Computed values

diamond cubic Si in Fd-3m, As substitutional, 1 of 32 replaced by SevenNet-l3i5 (machine-learned potential) -> substitution energy 0.54 eV